When STaTe [P21/m, monoclinic] is calculated with r²SCAN+D4, the E_exf is 18.9 meV/Å^2 and the exfoliation energy excluding the vdW contribution is 5.54 meV/Å^2.
When FeB-type SiTi is calculated with r²SCAN+rVV10, the cell volume per atom is 15 Å³ per atom.
When SnTe5Y5 [C2/m, monoclinic] (compare: mixture) is calculated with LDA against the same mixture relaxed again, the LDA energy relative to the mixture of competing phases is -14 meV per atom.
When Li4Fe3Cr3Sb2O16 [Cm] is calculated with r²SCAN+U, the cell volume per atom is 10 Å³ per atom.